DFT-r2SCAN run on C9 Sn2 Ti10 in R-3m, No. 166 finished: formation energy = -0.88 eV per atom
r2SCAN+rVV10 run on Cs2 In2 P4 Si1 in Ibam, No. 72 finished: formation energy = -0.51 eV per atom
DFT-r2SCAN run on Gd2GaHf3N3 in Cmcm finished: formation energy = -1.46 eV per atom
DFT-r2SCAN run on Ba4 O26 Ti11 in P1, No. 1 finished: formation energy = -3.37 eV per atom
DFT-r2SCAN run on C1 Li2 Mn1 in P6/mmm, No. 191 finished: formation energy = 0.14 eV per atom
r2SCAN+U run on MnVO3 in P-1 finished: formation energy = -2.33 eV per atom
r2SCAN+rVV10 run on K2 S3 Sb1 Se2 V1 in P21/m, No. 11 finished: formation energy = -0.98 eV per atom
HSE06+D3 run on In2 P2 S5 Se3 in P21, No. 4 finished: formation energy = -0.41 eV per atom
DFT-r2SCAN run on Mg2 O8 Rh1 V3 in R-3m, No. 166 finished: formation energy = -2.44 eV per atom
DFT-r2SCAN run on wurtz-stannite Li2CdSiS4 finished: formation energy = -1.14 eV per atom
DFT-r2SCAN run on Ga1 Hf4 N2 Pb1 Tl1 in P3m1, No. 156 finished: formation energy = -0.88 eV per atom
r2SCAN+rVV10 run on As1 Hg1 P1 in R3m, No. 160 finished: formation energy = 0.06 eV per atom